Task: estimate the PET-OMAD-S (machine-learned potential) result for ordered GaSb0.75P0.25 [P-43m, #215] (fixed In4Sb3P cell).
Answer: longitudinal sound velocity vl (polycrystalline) 3.411 km/s, polycrystalline transverse sound velocity 2.306 km/s and elastic-constant Debye temperature TD 235.8 K

Q: What does DFT (PBE) give for marcasite-type iron diselenide [Pnnm, #58] (+1.5% uniaxial strain parallel to [001]) (remark: doubtful; without LO-TO splitting)?
A: The top zone-centre optical mode is 302 1/cm.

Q: What does PW91 give for Al3NP2 [I-4m2, #119]?
A: The polycrystalline transverse sound velocity is 4.676 km/s and the elastic-constant Debye temperature TD is 601.6 K.

Q: What does DFT (PBEsol) give for Ni2PtFe [R-3m, #166]?
A: The mean density of states in a window of roughly ±0.2 eV centred on EF is 1.047 states/eV per atom, the ⟨vF⟩ is 3.249 10⁵ m/s, the DOS spin polarization near EF is -63.27 % and the maximum site-projected spin moment is 2.665 μB.

Task: estimate the MACE-MPA-0 (machine-learned potential) result for Ta3Ge2Si4 [Fmm2, #42].
Answer: polycrystalline shear modulus in the Voigt-Reuss-Hill approximation 107.3 GPa, Young's modulus E in the Hill approximation 264.4 GPa, Poisson's ratio (Voigt–Reuss–Hill average) 0.232, longitudinal sound velocity vl (polycrystalline) 5.619 km/s, polycrystalline transverse sound velocity 3.320 km/s and elastic-constant Debye temperature TD 442.4 K

Q: What does vdW-DF give for ordered Ca0.5Sr0.5SnSe3 [Fm-3m, #225]?
A: The mean density of states in a window of roughly ±0.2 eV centred on EF is 0.517 states/eV per atom.

Q: What does PBE+D3(BJ) give for HfAsI [P3m1, #156] (biaxial ε∥ = +1%, (0001) plane)?
A: The energy difference ΔE with respect to the unstrained lattice is 1.737 meV/atom and the half-trace of the in-plane stress tensor (compression negative) is 1.039 GPa.

Q: What does DFT (PBE) give for sodium lanthanum titanate [P4/mmm, #123] (remark: doubtful)?
A: The orientationally averaged effective hole mass (harmonic average) is 1.209 m0.